Simulation summary

Task: estimate the DFT-PBEsol result for tetragonal AgAuSn2 (No. 123) (at the lattice parameters of AgInSn2) (remark: doubtful).
Answer: ⟨v_F⟩ 7.895 10⁵ m/s

Q: What does PET-OMat-S (machine-learned potential) give for tetragonal Al3CoIr2 (No. 123) (remark: without LO-TO splitting)?
A: The highest phonon wavenumber at q = 0 (without LO–TO splitting) is 418 cm-1.